Computed values

BiNbTiV (I4/mmm, No. 139), (100) biaxial strain, ε = +1% by HSE06 hybrid DFT → near-Fermi-level density of states (DOS, window half-width ≈ 0.2 eV) 0.452 states/eV per atom, strain energy 2.993 meV atom⁻¹, half-trace of the in-plane stress tensor (compression negative) 2.455 GPa
InPd$_7$ (I4/mmm, No. 139), +2% axial strain in the [100] direction by HSE06 hybrid DFT → near-Fermi-level density of states (DOS, window half-width ≈ 0.2 eV) 0.756 states/eV per atom, strain energy 0.141 meV atom⁻¹, longitudinal stress in uniaxial tension (+) or compression (−) 0.193 GPa